NaCePu2S4 in P2/m, No. 10 | DFT-r2SCAN | saturation magnetisation μ_0M_s 0.073 T | P(EF) 18 %
La2MgN in R3m, No. 160 | r2SCAN+rVV10 | saturation magnetisation μ_0M_s 0.082 T | P(EF) 20 %
CrRhIr3 in Cm, No. 8 | DFT-r2SCAN | saturation magnetisation μ_0M_s 0.020 T | P(EF) 3 %
Y8PtSb3Te4 in R-3m, No. 166 | r2SCAN+rVV10 | saturation magnetisation μ_0M_s 0.044 T | P(EF) -29 %
TlCu(SO4)(OH) in P2_1/m, No. 11 | r2SCAN+U+rVV10 | saturation magnetisation μ_0M_s 0.10 T
BaNiPuSe3 in Cmcm | r2SCAN+rVV10 | saturation magnetisation μ_0M_s 0.31 T | P(EF) 100 %
K2ZnPu3O12 in P-1, No. 2 | r2SCAN+U | saturation magnetisation μ_0M_s 0.076 T
Mn2FeRh in I-4m2, No. 119 | DFT-r2SCAN | saturation magnetisation μ_0M_s 0.70 T | P(EF) -18 %
Ba4ZnIn in P4/mmm | r2SCAN+rVV10 | saturation magnetisation μ_0M_s 0.009 T | P(EF) -5 %
NiPu2O8 in C2/m, No. 12 | DFT-r2SCAN | saturation magnetisation μ_0M_s 0.35 T
V2CrFe in P4/mmm, No. 123 | DFT-r2SCAN | saturation magnetisation μ_0M_s 0.14 T | P(EF) -6 %
Ag3Cl2F3 in Cm, No. 8 | DFT-r2SCAN | saturation magnetisation μ_0M_s 0.027 T | P(EF) -55 %
A15 triniobium germanide | DFT-r2SCAN | saturation magnetisation μ_0M_s 0.087 T | P(EF) -9 %
NaCuZnF6 in P-31c | DFT-r2SCAN | saturation magnetisation μ_0M_s 0.21 T
MgFe2Pd8 in C2/m | DFT-r2SCAN | saturation magnetisation μ_0M_s 0.61 T | P(EF) -57 %
V(BF4)2 in C2/m, No. 12 | r2SCAN+U+rVV10 | saturation magnetisation μ_0M_s 0.28 T
YFe2Al3 in Cmcm, No. 63 | DFT-r2SCAN | saturation magnetisation μ_0M_s 0.44 T | P(EF) -16 %
MgMnV4O12 in C2, No. 5 | r2SCAN+U | saturation magnetisation μ_0M_s 0.24 T
Na5Co3F14 in P2_1/c, No. 14 | r2SCAN+U | saturation magnetisation μ_0M_s 0.17 T; vs lab value: Na5Co3F14 (chiolite, P4/mnc): saturation moment per atom 0.141 μB (4.2 K)
MnRuZn2 in P4/mmm | DFT-r2SCAN | saturation magnetisation μ_0M_s 0.97 T | P(EF) 28 %
NaAgPuBr5 in C2/c, No. 15 | r2SCAN+U | saturation magnetisation μ_0M_s 0.21 T
Zr2Ni9Ga in P4/mmm, No. 123 | DFT-r2SCAN | saturation magnetisation μ_0M_s 0.037 T | P(EF) -74 %
chromium(V) fluoride in C2/c, No. 15 | r2SCAN+U+rVV10 | saturation magnetisation μ_0M_s 0.16 T
MoFe4Pt in F-43m, No. 216 | DFT-r2SCAN | saturation magnetisation μ_0M_s 1.29 T | P(EF) -25 %